Simulation summary

C15 YIr$_{2}$ by rSCAN → near-Fermi-level density of states (DOS, window half-width ≈ 0.2 eV) 0.556 states/eV per atom
NaZn$_{2}$Al$_{2}$ in I4/mmm, shear strain of +1.2% between the [001] and [110] directions by DFT (LDA) → near-Fermi-level density of states (DOS, window half-width ≈ 0.2 eV) 0.372 states/eV per atom, strain energy per atom 0.295 meV per atom, shear stress component 0.394 GPa
Sr2PbSnO6 in P4/mmm by DFT (PBEsol) (remark: doubtful) → near-Fermi-level density of states (DOS, window half-width ≈ 0.2 eV) 0.027 states/eV per atom
PtGe$_{4}$ in Ccce by DFT (r2SCAN) → near-Fermi-level density of states (DOS, window half-width ≈ 0.2 eV) 0.184 states/eV per atom
purple plague (AuAl$_{2}$) by DFT (PBEsol) → near-Fermi-level density of states (DOS, window half-width ≈ 0.2 eV) 0.303 states/eV per atom, ⟨v$_{F}$⟩ 10.98 10⁵ m/s
In$_{2}$Cu in I4/mmm by DFT (PBEsol) → near-Fermi-level density of states (DOS, window half-width ≈ 0.2 eV) 0.391 states/eV per atom
CdInTeSe in P4/mmm by PBE+D4 → near-Fermi-level density of states (DOS, window half-width ≈ 0.2 eV) 0.227 states/eV per atom, ⟨v$_{F}$⟩ 11.19 10⁵ m/s
Hf$_{3}$ZrCN$_{3}$ in Pmm2, (001) in-plane biaxial strain of -3%, no out-of-plane cell relaxation by DFT (PBEsol) → near-Fermi-level density of states (DOS, window half-width ≈ 0.2 eV) 0.262 states/eV per atom, strain energy per atom 48.37 meV per atom, average in-plane normal stress (+ tensile, − compressive) -23.53 GPa